Simulation summary

Compound & Symmetry & System & Theory & Remark & Activation energy for diffusion with a frozen-in vacancy concentration [eV] \\
\hline
RuAl & Pm-3m & Pd migration by the vacancy mechanism, on Ru's site, paired with a vacancy of Ru & optB86b-vdW on r2SCAN geometries & the same calculation in r2SCAN missed its lab check & 2.15 \\